Crystal  Symmetry  System  Functional  Result
alpha-tellurium dioxide  -  fluorine at an interstitial site (F_i)  HSE06  nearest-neighbour F–Te distance, charge state +1 1.84 Å; nearest-neighbour F–Te distance, charge state -1 2.25 Å
2H-molybdenum ditelluride  P6_3/mmc, hexagonal  fluorine at an interstitial site (F_i)  HSE06  nearest-neighbour F–Te distance, charge state +1 1.94 Å